First-principles data

Compound	Symmetry	System	Functional	Remark	Result
MnAlTe4	P2/m	-	rev-vdW-DF2+SOC	-	calculated bandgap energy 0.00 eV
Cs5CuAs2	R-3m	Ba substituting for Cs (14-fold site), 1 in 20	HSE06	doubtful	calculated largest gap near EF 0.546 eV; calculated ε(lowest unoccupied) − ε(highest occupied) 0.271 eV